First-principles data

At the HSE06 on r²SCAN geometries level, an In atom (bonded to 5 O; to 6 O without the defect; 2.43 Å from the defect) at an O vacancy (charge +2; the missing O was bonded to 1 In and 2 Ga; nearest metals Ga at 1.9 Å, Ga at 2.0 Å, In at 2.4 Å, Ga at 3.3 Å and Ga at 3.5 Å) in low-density amorphous structure of InGaZnO4 at 4.75 grams per cubic centimetre (remark: such values missed their lab check, which had only other elements; a learned potential made the glass) shows a ¹¹⁵In quadrupole coupling C_Q (eQV_zz/h) of -74 MHz.